Calculated properties

LuHfNO₂ [Imma, no. 74] by PBEsol -> onset of the high-absorption region (α ≥ 10/μm) 2.962 eV, optical reflectance for 589 nm light 22.96 %, refractive index at 589 nm 2.835, k (589 nm) 0.109, refractive index at 193 nm 2.302, k (193 nm) 1.336
K₂Ag₂TiSe₄ [C222, no. 21] by B3PW91 -> onset of the high-absorption region (α ≥ 10/μm) 3.374 eV, optical reflectance for 589 nm light 17.06 %, refractive index at 589 nm 2.407, k (589 nm) 0.000, refractive index at 193 nm 2.025, k (193 nm) 0.856
Sn₄SO₇ [R3, no. 146] by SG4 -> onset of the high-absorption region (α ≥ 10/μm) 2.724 eV, optical reflectance for 589 nm light 21.10 %, refractive index at 589 nm 2.658, k (589 nm) 0.306, refractive index at 193 nm 2.392, k (193 nm) 1.019
ordered Cs₃Ta₀.₅Nb₀.₅Po₄ [P4̄3m, no. 215] by r²SCAN -> onset of the high-absorption region (α ≥ 10/μm) 1.853 eV, optical reflectance for 589 nm light 23.59 %, refractive index at 589 nm 2.715, k (589 nm) 0.643, refractive index at 193 nm 1.459, k (193 nm) 1.176
AlAsSiS [P3m1, no. 156], +1% isotropic strain within the (0001) plane by HSE06+D3 -> onset of the high-absorption region (α ≥ 10/μm) 3.257 eV, optical reflectance for 589 nm light 22.80 %, refractive index at 589 nm 2.828, k (589 nm) 0.000, refractive index at 193 nm 2.332, k (193 nm) 1.914
Zn₃Se₂Te [I4̄m2, no. 119], [100] axis strained uniaxially by +2% by PBE0-1/3 -> onset of the high-absorption region (α ≥ 10/μm) 4.289 eV, optical reflectance for 589 nm light 18.02 %, refractive index at 589 nm 2.475, k (589 nm) 0.000, refractive index at 193 nm 3.091, k (193 nm) 1.219
Ag2HgGeTe4 [Pmn21] by mBJ -> onset of the high-absorption region (α ≥ 10/μm) 1.572 eV, optical reflectance for 589 nm light 30.98 %, refractive index at 589 nm 3.254, k (589 nm) 0.872, refractive index at 193 nm 1.510, k (193 nm) 1.895
Ba₂MgSeO₆ [Fm3̄m, no. 225], -1.2% isotropic strain within the (001) plane by r²SCAN -> onset of the high-absorption region (α ≥ 10/μm) 6.364 eV, optical reflectance for 589 nm light 13.64 %, refractive index at 589 nm 2.163, k (589 nm) 0.113, refractive index at 193 nm 2.543, k (193 nm) 0.198
CrRuP [Pnma, no. 62], pressurized to 2.5 GPa by PBEsol -> onset of the high-absorption region (α ≥ 10/μm) 0.719 eV, optical reflectance for 589 nm light 60.63 %, refractive index at 589 nm 4.061, k (589 nm) 3.956, refractive index at 193 nm 1.914, k (193 nm) 2.119
Mg₂PN₃ [Cmc2₁, no. 36], [001] axis strained uniaxially by +1.5% by r²SCAN -> onset of the high-absorption region (α ≥ 10/μm) 5.666 eV, optical reflectance for 589 nm light 11.53 %, refractive index at 589 nm 2.028, k (589 nm) 0.000, refractive index at 193 nm 2.727, k (193 nm) 0.507
Ruddlesden-Popper Ba₂SnO₄ [I4/mmm, no. 139] by HSE06 -> onset of the high-absorption region (α ≥ 10/μm) 5.368 eV, optical reflectance for 589 nm light 9.956 %, refractive index at 589 nm 1.922, k (589 nm) 0.000, refractive index at 193 nm 2.333, k (193 nm) 0.354
6H-SiC [P6₃mc, no. 186], [11̄00]–[112̄0] shear strain: +0.75% by PBEsol -> onset of the high-absorption region (α ≥ 10/μm) 4.457 eV, optical reflectance for 589 nm light 22.95 %, refractive index at 589 nm 2.840, k (589 nm) 0.000, refractive index at 193 nm 3.848, k (193 nm) 1.972 [measured: unstrained SiC (α, 6H, P63mc): refractive index 2.67]
Sn₃HfS₃Se₅ [P3m1, no. 156], ε_biax = +2% in the (0001) plane, all other strains zero by rev-vdW-DF2 -> onset of the high-absorption region (α ≥ 10/μm) 1.582 eV, optical reflectance for 589 nm light 37.92 %, refractive index at 589 nm 3.817, k (589 nm) 1.179, refractive index at 193 nm 1.370, k (193 nm) 2.320
BaSn2O3 [C2/c], at 2 GPa by PBEsol -> onset of the high-absorption region (α ≥ 10/μm) 1.939 eV, optical reflectance for 589 nm light 27.43 %, refractive index at 589 nm 3.032, k (589 nm) 0.675, refractive index at 193 nm 1.725, k (193 nm) 1.177
SiH4 [C2/c] by r2SCAN0 -> onset of the high-absorption region (α ≥ 10/μm) 9.276 eV, k (589 nm) 0.000, k (193 nm) 0.000
AuNbS₃ [P2₁/m, no. 11] by MS0 -> onset of the high-absorption region (α ≥ 10/μm) 1.431 eV, optical reflectance for 589 nm light 35.14 %, refractive index at 589 nm 3.473, k (589 nm) 1.187, refractive index at 193 nm 1.749, k (193 nm) 1.974
BaZrO₃ [I4/mcm, no. 140], [100]–[001] shear strain: +2.25% by DD-r2SCANH -> onset of the high-absorption region (α ≥ 10/μm) 6.091 eV, optical reflectance for 589 nm light 12.27 %, refractive index at 589 nm 2.078, k (589 nm) 0.000, refractive index at 193 nm 2.733, k (193 nm) 0.275
ordered Hf₀.₂₅Zr₀.₇₅O₂ [I4̄2m, no. 121], +0.75% isotropic strain within the (100) plane by DD-RSH-CAM -> onset of the high-absorption region (α ≥ 10/μm) 6.952 eV, optical reflectance for 589 nm light 12.30 %, refractive index at 589 nm 2.080, k (589 nm) 0.000, refractive index at 193 nm 2.541, k (193 nm) 0.000
2H-YCuO₂ [P6₃/mmc, no. 194], ε_biax = -4.5% in the (0001) plane, all other strains zero by PBEsol -> onset of the high-absorption region (α ≥ 10/μm) 2.867 eV, optical reflectance for 589 nm light 19.49 %, refractive index at 589 nm 2.581, k (589 nm) 0.000, refractive index at 193 nm 2.107, k (193 nm) 0.927
CuAl₃In₂Se₈ [P4̄, no. 81] by r²SCAN -> onset of the high-absorption region (α ≥ 10/μm) 2.829 eV, optical reflectance for 589 nm light 23.20 %, refractive index at 589 nm 2.837, k (589 nm) 0.232, refractive index at 193 nm 2.340, k (193 nm) 1.988
Cs₂PbZn₂S₄ [C2/m, no. 12], -0.8% isotropic strain within the (001) plane by HSE06 -> onset of the high-absorption region (α ≥ 10/μm) 3.845 eV, optical reflectance for 589 nm light 17.38 %, refractive index at 589 nm 2.430, k (589 nm) 0.000, refractive index at 193 nm 1.890, k (193 nm) 1.529
LaScAl₂O₆ [P3̄m1, no. 164] by r²SCAN -> onset of the high-absorption region (α ≥ 10/μm) 5.052 eV, optical reflectance for 589 nm light 11.28 %, refractive index at 589 nm 2.011, k (589 nm) 0.000, refractive index at 193 nm 2.239, k (193 nm) 0.545
V₂AgO₆ [P1̄, no. 2] by r²SCAN -> onset of the high-absorption region (α ≥ 10/μm) 1.957 eV, optical reflectance for 589 nm light 25.79 %, refractive index at 589 nm 2.897, k (589 nm) 0.653, refractive index at 193 nm 1.537, k (193 nm) 1.483
MgBi2O6 [P42/mnm] by r2SCANh -> onset of the high-absorption region (α ≥ 10/μm) 2.685 eV, optical reflectance for 589 nm light 18.58 %, refractive index at 589 nm 2.464, k (589 nm) 0.324, refractive index at 193 nm 1.856, k (193 nm) 0.817
MgNb₂O₅ [Cmcm, no. 63] by TM -> onset of the high-absorption region (α ≥ 10/μm) 0.744 eV, optical reflectance for 589 nm light 20.96 %, refractive index at 589 nm 2.425, k (589 nm) 0.737, refractive index at 193 nm 2.073, k (193 nm) 1.076
CoCl3 [C2/m] by AK13 -> onset of the high-absorption region (α ≥ 10/μm) 1.961 eV, optical reflectance for 589 nm light 24.69 %, refractive index at 589 nm 2.784, k (589 nm) 0.684, refractive index at 193 nm 0.090, k (193 nm) 0.513
CsCaSbCl₆ [P312, no. 149] by revTPSS -> onset of the high-absorption region (α ≥ 10/μm) 3.722 eV, optical reflectance for 589 nm light 9.607 %, refractive index at 589 nm 1.898, k (589 nm) 0.000, refractive index at 193 nm 0.408, k (193 nm) 0.739
Mg2HgZnTe4 [P3m1] by mBEEF -> onset of the high-absorption region (α ≥ 10/μm) 2.474 eV, optical reflectance for 589 nm light 24.01 %, refractive index at 589 nm 2.893, k (589 nm) 0.273, refractive index at 193 nm 1.677, k (193 nm) 2.255
Pb₂Cd₃SnS₆ [P3m1, no. 156] by MS-PBEl -> onset of the high-absorption region (α ≥ 10/μm) 1.546 eV, optical reflectance for 589 nm light 41.73 %, refractive index at 589 nm 4.339, k (589 nm) 1.131, refractive index at 193 nm 1.124, k (193 nm) 1.671
delafossite AgAlO2 [R-3m], +1.5% uniaxial strain along [11-20], other dimensions held by r²SCAN -> onset of the high-absorption region (α ≥ 10/μm) 3.396 eV, optical reflectance for 589 nm light 17.57 %, refractive index at 589 nm 2.443, k (589 nm) 0.000, refractive index at 193 nm 0.919, k (193 nm) 1.102
ordered In₀.₅Sc₀.₅BN₂ [P3m1, no. 156], lattice parameters set to InAlB₂N₄ values by HSE03 -> onset of the high-absorption region (α ≥ 10/μm) 3.917 eV, optical reflectance for 589 nm light 19.30 %, refractive index at 589 nm 2.567, k (589 nm) 0.000, refractive index at 193 nm 2.550, k (193 nm) 0.998
H₄Pb₂CuO₄I₂ [P4mm, no. 99] by r²SCAN -> onset of the high-absorption region (α ≥ 10/μm) 3.608 eV, optical reflectance for 589 nm light 15.51 %, refractive index at 589 nm 2.299, k (589 nm) 0.025, refractive index at 193 nm 1.883, k (193 nm) 1.970